First-principles data

Hf1 N4 Zr3 (R-3m), (01-18) slab by DFT (r2SCAN) -> surface energy 1.59 J/m²
Fe7Ge3 (R-3m) by r2SCAN+rVV10 -> calculated band gap 0.00 eV
Cu1 Sn2 (Fm-3m) by r2SCAN+rVV10 -> net magnetic moment 0.00 μB per atom
Bi2 S3 Sb2 (R-3m), (10-11) slab by r2SCAN+rVV10 (remark: perhaps lowered by a distortion) -> surface energy 0.47 J/m²
Dy3 Ga8 Ni3 (Immm), (001) slab, ISPIN = 1 by DFT (r2SCAN) -> work function 3.61 eV
Pt3 Sb4 Sn2 (Pm), point defect O<sub>i</sub> by DFT-PBEsol -> binding energy of one added O atom 0.92 eV, volume that one added O atom takes up 8.6 Å³, change of the cell's net moment with one O atom added 0.00 μB
As1 Pd2 (Cmc2<sub>1</sub>) by DFT (r2SCAN) -> bulk modulus 126 GPa
Fe5Ni7 (P4/mmm), elements: metals by DFT (r2SCAN) -> energy of the cheapest swap of two unlike atoms 0.08 eV